Calculated properties

When monoclinic BaPAs (space group P2$_{1}$/m, no. 11) is calculated with PBEsol, the V/N is 26.4 Å3/atom.

We ran r²SCAN on MgBe2Zn2S5 (space group R3m) and found that its effective mass of electrons is 0.43 m_0.

When Ba4ZrSn2RuO12 (space group R-3m) is calculated with HSEsol, the calculated E$_{gap}$ is 2.21 eV.

We ran HSE06 on orthorhombic MoNiAg$_{2}$Al$_{6}$ (space group Amm2, no. 38) (at 3 gigapascals) and found that its V/N is 14.7 Å3/atom.

We ran HSE06 on monoclinic VPtGe (space group P2$_{1}$/m, no. 11) and found that its average DOS within approximately ±0.2 eV of the Fermi level is 0.333 states/eV per atom, its isotropic shear modulus μ (Hill approximation) is 83.84 GPa, its Young's modulus (Voigt–Reuss–Hill average) is 221.9 GPa, its VRH Poisson's ratio is 0.323, its longitudinal acoustic velocity (polycrystalline average) is 5.103 km s⁻¹ and its polycrystalline transverse sound velocity is 2.608 km s⁻¹.

When tetragonal Cd$_{2}$GeO$_{4}$ (space group I-42d, no. 122) is calculated with r2SCANh, the calculated direct gap E$_{g}$,dir is 2.428 eV.

When trigonal HfSn$_{4}$S$_{4}$Se$_{6}$ (space group P3m1, no. 156) ((0001)-plane biaxial strain: +2%) is calculated with optPBE-vdW, the V/N is 26.7 Å3/atom.

When tetragonal Fe$_{5}$Co$_{2}$Ni (space group I4/mmm, no. 139) ((001)-plane biaxial strain: +1%) is calculated with BEEF-vdW, the calculated E$_{gap}$ is 0.00 eV.